With PBE, we obtain for antiperovskite La3PbC a V/N of 29 Å³/atom.

With LDA, we obtain for hexagonal LaI3 (lanthanum triiodide) (P63/m, #176) a V/N of 37 Å³/atom.

Calculations on orthorhombic tungsten ruthenium iridium oxide WRuIr2O8 (Cmmm, #65) (biaxially strained by +0.5% in the (010) plane) with PET-OMat-S (machine-learned potential) yield a V/N of 11 Å³/atom.

Calculations on monoclinic BiInSb2Te6 (Cm, #8) (under uniaxial strain of +1% in the [010] direction) with PBE+D3(BJ) yield a V/N of 32 Å³/atom.